First-principles data

When HfZr3Ni7Ge6 (R-3m) is calculated with DFT (r2SCAN) (remark: doubtful: it includes the strain energy of another functional's geometry), the formation energy is -0.6 eV/atom. When a sheet of Ga2SeS is calculated with HSE06@PBE, the calculated band gap is 2.8 eV.